Simulation summary

Compound  Symmetry  Case  Theory  Remark  Result
Ir cluster with 4 atoms on Ti(0001)  -  most stable structure located, not reacted with the substrate  r2SCAN+rVV10  this method missed its lab check; the slab's magnetism may be an artefact  energy released per atom when isolated adatoms aggregate into the cluster (positive if exothermic) 0.18 eV; energy cost of splitting off one atom as an isolated adatom 0.32 eV; formation energy per atom with respect to bulk metal -0.64 eV; E_bind per atom, free-atom reference (positive = stable) 8.22 eV; dissociation energy into adsorbed 2-atom and 2-atom clusters 0.44 eV
ordered Hf0.5Zr0.5O2  Pc  O-site C next to a H interstitial defect (C_O–H_i), polar ortho. phase, Hf and Zr (001) planes stacked alternately, O site of coordination number 3, net charge +3, C1 defect symmetry  r²SCAN  the structure may be metastable in r2SCAN  bond length r(C–H) in the defect centre 1.095 Å; total spin magnetic moment 0 μ_B